DFT results

At the r2SCAN+rVV10 level, PdMgBr6 (R-3) shows a calculated density of 4.92 g/cm^3 and a cohesive energy per atom of 2.61 eV per atom.
According to GGA-PBE, Cu3YCa2Ge3 (P-62m) has a calculated density of 5.40 g/cm^3, an energy relative to the most stable decomposition products of 33 meV atom⁻¹, a cohesive energy per atom of 3.83 eV per atom and a total density of states (TDOS) at E_F of 0.45 per eV per atom.
At the r²SCAN level, Ga2Na2As2O (R3m) shows a calculated density of 4.26 g/cm^3, an energy relative to the most stable decomposition products of 3 meV atom⁻¹ and a cohesive energy per atom of 3.30 eV per atom.
At the r²SCAN level, LuHf2N2 (P-3m1) shows a calculated density of 12.79 g/cm^3, an energy relative to the most stable decomposition products of 126 meV atom⁻¹, a cohesive energy per atom of 6.85 eV per atom and a total density of states (TDOS) at E_F of 0.54 per eV per atom.